Simulation summary

Calculations on the etch step (*NH)SiF3 + HCl(g) → *NH2 + SiClF3(g) (HCl breaking the last Si-N back bond) on α-cristobalite SiO₂ cut along the (101) plane and hydroxylated to 4.9 Q³ Si–OH groups per nm² (1.63 nm² surface cell) with HSE06-D3(BJ)//r²SCAN+rVV10 (remark: r2SCAN+rVV10 missed its lab check on barriers; a higher saddle may lie on the way; the reference surface relaxed to a lower form; the saddle covers only a later part of the step) yield an activation energy from the adsorbed state of 0.25 eV, a TS energy relative to isolated reactants of -0.16 eV and a maximum energy increase from any state to any later state along the reaction path, counting desorption of 0.45 eV.

With LAK on r²SCAN geometries, we obtain for a Zn atom (neighbours O at 1.96, 2.00 and 2.09 Å; nearest metal Zn at 2.75 Å; 2.11 Å from the defect) with the most spin in its sphere at an O vacancy holding one H (charge 0; as H on metal; the missing O was bonded to 4 Zn; nearest metals Zn at 2.0 Å, Zn at 2.0 Å, Zn at 2.1 Å, Zn at 2.3 Å and Zn at 3.5 Å) in Ga-Zn-O in the amorphous phase (Ga:Zn at. ratio 1:5) (remark: a learned potential made the glass; it may ionize in a larger cell; this form is never the stable one in HSE06) a s contribution to the local spin moment in the PAW sphere of 0.077 electrons, a p-orbital spin population in the atom's PAW sphere of 0.057 electrons and a net spin of d character in the atom's projector augmented-wave sphere of 0.006 electrons.